Compound  Symmetry  Case  Method  Remark  Result
CuAgS  Cmcm  under biaxial strain of -3% in the (001) plane, other dimensions fixed  PBEsol+D3  doubtful: it relaxed to a cell whose proportions differ from the given one's by over 8%  lowest optical phonon at the zone centre (negative if imaginary) 32.91 cm⁻¹
BiLiBa  P6$_3$/mmc  [0001], [1-100] shear strain component = +3.6%  HSE06 hybrid DFT  doubtful  mean electron effective mass 0.34 electron masses